Computed values

Q: What does DFT-r2SCAN give for Li2AcAlTeSe2S in P1, No. 1?
A: The static relative permittivity is 14.

In the lab, unstrained SiO2 (amorphous) shows a static permittivity of 3.9 (298 K).
Q: What does r2SCAN+D3(BJ) give for silica in I-42d, No. 122 (uniaxial strain ε = +2% along [110])?
A: The static relative permittivity is 4.

In experiments on unstrained SrHfO3 (Pnma), the static permittivity is 28 (single crystal).
Q: What does DFT-PBEsol give for strontium hafnate in Cmcm, No. 63 (ε_biax = -1% in the (001) plane)?
A: The static relative permittivity is 40.

Q: What does DFT-PBEsol give for LiVN2 in I-42d, No. 122?
A: The static relative permittivity is 21.

Task: estimate the DFT-r2SCAN result for rhombohedral Ba2BiSbO6 (ε_biax = -1% in the (0001) plane).
Answer: static relative permittivity 30

Task: estimate the DFT-r2SCAN result for LaYMo2N6 in Amm2, No. 38.
Answer: static relative permittivity 26

In experiments on unstrained BaTiO3 (trigonal, R3m), the static permittivity is 500 (173 to 203 K, approximate, below 1e8 Hz).
Task: estimate the DFT-PBEsol result for rhombohedral BaTiO3 in R3m (+0.8% biaxial strain in the (11-20) plane).
Answer: static relative permittivity 47

Task: estimate the DFT-PBEsol result for Y2CN2O2 in P63/mmc, No. 194 (uniaxial strain ε = +1.5% along [0001]).
Answer: static relative permittivity 12